Computed values

- LaF3 (0001), ligand transfer F* + Sn(acac)2 → acac* + SnF(acac), which hands acac to a top La atom (originally bonded to 9 F), lateral cell area of 1.33 nm²: ωB97M-V//r²SCAN+rVV10 (remark: r2SCAN+rVV10 missed its lab check on barriers; a higher saddle may lie on the way; a lower path may exist; the ligand ends on another atom; the saddle covers only a later part of the step) overall barrier including desorption (largest rise from any state to a later one) 1.35 eV
- gas-phase dissociative ionization e⁻ + InMe2(O2CH) → InMe(O2CH) + CH3⁺ + 2 e⁻: PBE0-D3(BJ)//ωB97X-D3(BJ) (remark: not checked against measurements) thermochemical threshold at 0 K 12.67 eV
- the reaction Al(N(CH3)2)(acac)* → Al(acac)* + N(CH3)2* on Al/Sc-terminated Al3Sc(111), acac: acetylacetonate: harmonic transition-state theory on rev-vdW-DF2 (remark: this method missed its lab check on barriers) log10 k_fwd (s⁻¹) at 200 °C 2.1, log10 k_fwd (s⁻¹) at 300 °C 4.0, log10 k_fwd (s⁻¹) at 400 °C 5.3, log10(k_rev/s⁻¹) at 300 °C, per site at unit coverages 8.0
- a-InGaZnO (In:Ga:Zn = 4:2:3), O atom (bonded to 2 In and 1 Ga; 3.41 Å from the defect) at an O vacancy holding one H (charge +1; as H on metal; the missing O was bonded to 2 In and 1 Ga; nearest metals Ga at 1.6 Å, In at 2.1 Å, In at 2.9 Å, In at 3.1 Å and Ga at 3.2 Å): r2SCAN meta-GGA (remark: not checked against measurements; a learned potential made the glass; without the cell's charged background, about 0.2 eV higher per unit of positive charge; with the core hole its sign may differ) initial-state O 1s binding energy relative to the average for oxygen in the defect-free film -0.12 eV, O 1s binding energy shift without final-state effects, relative to the same atom in the absence of the defect -0.24 eV
- polar orthorhombic Hf0.5Zr0.5O2 (space group 29) with a cation-site Si fraction of 9.38%, zero external stress, one Zr15Hf14Si3O64 SQS supercell, one domain, index 1 for the long axis and 3 for the polar axis, pointing along P relative to fluorite: DFT-LDA (remark: not checked against measurements; uncertain, as one strain is very soft) piezoelectric tensor component d31 -2.8 pm/V, piezoelectric tensor component d32 -1.6 pm/V, piezoelectric tensor component d15 -4.2 pm/V, piezoelectric tensor component d24 12.4 pm/V
- Mg-for-Ta substitution in amorphous Ta50N32O18, mean value over the sites sampled: PBEsol on r²SCAN geometries (remark: not checked against measurements; a learned potential made the glass; other atoms move most in some hops; sites were chosen for an easy hop of the host's atom) vacancy-mediated migration barrier into an adjacent Ta vacancy 0.41 eV, ΔEa vs Ta self-diffusion, vacancy hop (barrier difference − binding) -1.30 eV
- adsorbed CH2NH2 on the Si-terminated (011) facet of PtSi (axes chosen so that b < a < c): rev-vdW-DF2 nearest-neighbour C_ads–Si_surf distance 1.96 Å, nearest-neighbour N_ads–Si_surf distance 2.07 Å, C-H bond length of the adsorbed species 1.10 Å, C-N bond length of the adsorbed species 1.52 Å, N-H bond length of the adsorbed species 1.03 Å
- O2 adsorbed on the clean Pt(111) surface, not dissociated, surface concentration 0.94E14 cm-2: vdW-DF2 (remark: the same calculation in r2SCAN+rVV10 missed its lab check) energy of adsorption, negative when adsorption is favorable -0.79 eV
- ferroelectric o-phase (Pca21) Hf0.5Zr0.5O2 (001) layer between two grounded Pd (111) contacts, 8 cation layers, ordered cation arrangement, fcc palladium pseudomorphic to the film, single ferroelectric domain, abrupt junctions, P relative to centrosymmetric cubic fluorite: r²SCAN+rVV10 (remark: this method missed its lab check; the electrode is strained by up to 5.4%; includes any change in the interface's bonding) n-type SBH difference between polarization states (away from minus toward the electrode) -0.33 eV, n-type Schottky barrier shift for P away from the electrode relative to P toward it, rescaled to a thick ferroelectric layer -0.29 eV, effective screening length λ_eff -0.024 Å
- hydroxylated wurtzite ZnO(0001), with 5.6 bridging OH per nm², reaction O-H* + O-GaEt2* → (O)2GaEt* + C2H6 (later ligand exchange; following O-H* + GaEt3 → O-GaEt2* + C2H6; the grafted Ga is bonded to one O and one OH of the surface), 1.08 nm² cell: r²SCAN+rVV10 (remark: not checked against measurements; may be largely strain; the polar slab has an unscreened field) reaction energy to the separated products 0.79 eV, reaction energy to the adsorbed products, before desorption 0.42 eV, energy of desorption of the gaseous product 0.37 eV
- AlAs (F-43m), coherent twin boundary on (111), a rotation twin, with 2×10²⁰ free holes per cm³: PBEsol on r²SCAN geometries (remark: not checked against measurements) planar fault energy 6.7 mJ/m²
- a-InGaZnO (In:Ga:Zn = 1:1:4), Zn atom (bonded to 3 O; 3.84 Å from the defect) at an O vacancy (charge +2; the missing O was bonded to 1 In, 1 Ga and 1 Zn; nearest metals In at 2.3 Å, Zn at 2.5 Å, Ga at 2.7 Å, In at 3.4 Å and In at 3.5 Å): HSE06 on r²SCAN geometries (remark: such values missed their lab check; a learned potential made the glass) ⁶⁷Zn quadrupolar coupling constant C_Q 53.3 MHz
- amorphous SiO2 bearing 4.1 OH groups per square nanometer, surface O atom (bonded to H and Si, and to Hf of the adsorbate; donating an H bond to O; 0.5 Å below the adsorbate-free surface's top heavy atom) beside intact adsorbed HfF4, coverage = 0.69/nm2: r²SCAN ΔSCF on r²SCAN+rVV10 geometries (remark: its lab check passed, but had no case like this; one small patch, and a learned potential made the glass; the surface is metastable, as it has a lower form) BE(O 1s) relative to E_vac of the surface prior to adsorption (single-line experimental calibration) 538.71 eV, EB(O 1s) − EB(substrate O 1s) 0.51 eV, O 1s BE shift from the substrate line (initial-state part only) 0.21 eV, O 1s final-state shift vs. the substrate line 0.30 eV
- non-crystalline HfO2, one N2 molecule, site of lowest insertion energy in one supercell, nearest atom of the unperturbed glass 2.18 Å from its center, tightest contact N–O 2.34 Å: r²SCAN on r²SCAN+rVV10 geometries (remark: not checked against measurements; a learned potential made the glass; for the intact gas, which may also react with the glass) incorporation energy E_inc (free-gas reference, negative means bound) 1.73 eV
- orthorhombic zirconium disilicide (Cmcm), (1 1 0)-oriented surface, outer planes as cut: Si/Si/Si/Si at depths of 0.0/0.7/1.1/1.8 Å, axes: 3.7 × 14.8 × 3.7 Å: optB88-vdW//rev-vdW-DF2 (remark: not checked against measurements) specific surface energy (at mid-range chemical potentials) 1.81 J/m²
- rutile germania (P4_2/mnm), Ge monovacancy (V(Ge)), charge -2, spin 1, about Ci symmetry, nucleus: Ge with 6 O at 1.85 to 1.90 Å, 1.9 Å from the atom with the most spin, mean of 2 alike: r²SCAN on HSE06 geometries (remark: the isotropic part lacks core polarization) ⁷³Ge Fermi contact hyperfine interaction 5.74 MHz, b(⁷³Ge) (hyperfine tensor with A∥ = a + 2b) -0.13 MHz
- bare (0001) surface of α-Al2O3, ordered monolayer of the amine C10H6F17N (R-NH2 → RNH2*, R = 1H,1H,2H,2H-perfluorodecyl), Γ = 2.56 molecules nm⁻², 1/cell: r²SCAN+rVV10 on rev-vdW-DF2 geometries (remark: this kind of calculation missed its lab check; such changes were mostly too negative) vacuum level shift ΔE_vac on coating, excluding band bending -2.03 eV
- gaseous RhBr3, name: rhodium tribromide: B2GP-PLYP-D3(BJ)//ωB97X-D3(BJ) (remark: not checked against measurements; a ground state's spin is unsure; spin-contaminated) electron affinity at the fixed neutral geometry 2.70 eV
- gaseous Mo(PMe3)2⁺, sextet, cation of: bis(trimethylphosphine)molybdenum: PBE0-D3(BJ)//ωB97X-D3(BJ) quartet-state electronic energy with respect to the sextet state 0.71 eV
- the reaction CH2CCHCH* + O* → CHCHCCH* + OH* on Rh(111): harmonic transition-state theory on r²SCAN+rVV10//rev-vdW-DF2 (remark: the same calculation in rev-vdW-DF2 missed its lab check on barriers; the slab's lower magnetic state isn't used) base-10 logarithm of the per-site forward rate constant in s⁻¹ at 200 °C and unit coverages -1.8, base-10 logarithm of the per-site forward rate constant in s⁻¹ at 300 °C and unit coverages 0.9, base-10 logarithm of the per-site forward rate constant in s⁻¹ at 400 °C and unit coverages 2.7, log10(k_rev/s⁻¹) at 300 °C, per site at unit coverages 2.2
- monoclinic gallium(III) oxide, substitutional Au impurity at the Ga site (Au(Ga)), q = +2 defects on Ga(oct) sites at 1E20/cm³, excl. free-carrier scattering: r²SCAN + T-matrix and Boltzmann transport (remark: this method missed its lab check on dopants that give free carriers; the defect's scattering is probably a little low) mode-averaged phonon-defect scattering rate at ν = 1.5 THz 3.0 ns⁻¹, mode-averaged phonon-defect scattering rate at ν = 2 THz 12 ns⁻¹, mode-averaged phonon-defect scattering rate at ν = 3 THz 50 ns⁻¹, mode-averaged phonon-defect scattering rate at ν = 4 THz 67 ns⁻¹, mode-averaged phonon-defect scattering rate at ν = 6 THz 84 ns⁻¹
- 4H-silicon carbide, F-P pair (F(C)–P(C)), 4H polytype, charge 0, on the C site with 4 Si at 1.89 Å, atom: Si with 2 C at 1.88 to 2.06 Å, 1 F at 2.16 Å, 1 P at 2.27 Å and 1 Si at 2.38 Å, 2.2 Å from the defect: r2SCAN meta-GGA ground-state q_Bader(Si) 1.75 e, defect-induced change in the Bader charge on silicon -0.98 e
- GaN(10-10) surface with one OH on every surface Ga atom and one H on every surface N atom, etch step *Ga + *OH + HCl(g) → *Ga-Cl + H2O(g) (HCl turning OH into H2O), periodic slab with a lateral area of 0.99 nm²: transition-state theory on rev-vdW-DF2//r²SCAN+rVV10 (remark: not checked against measurements; a higher saddle may lie on the way; the products lie above the transition state; the saddle covers only a later part of the step) common logarithm of the rate in s⁻¹ per empty site for crossing the barrier from the gas at 1 Torr and 600 °C 4.5, log10(k/s⁻¹) for barrier crossing from the start of the reaction path at 25 °C 8.1, log10(k/s⁻¹) for barrier crossing from the start of the reaction path at 250 °C 10.1, log10(k/s⁻¹) for barrier crossing from the start of the reaction path at 600 °C 11.2
- amorphous In-Ga-Zn oxide (In:Ga:Zn = 1:3:6), O atom (neighbours Zn at 1.92 Å (which has 5 O), Zn at 1.94 Å (4 O), Zn at 1.99 Å (5 O), Zn at 2.00 Å (5 O); 2.33 Å from the defect) at interstitial H (charge 0; as H on metal; nearest metals Zn at 1.8 Å, Zn at 2.4 Å, Ga at 2.7 Å, Ga at 2.8 Å and In at 3.3 Å): LAK on r²SCAN geometries (remark: a learned potential made the glass; the structure isn't a minimum in HSE06; this form is never the stable one in HSE06) s-projected atomic spin population (PAW sphere) 0.007 electrons, p-projected spin density integrated over the atomic PAW sphere 0.132 electrons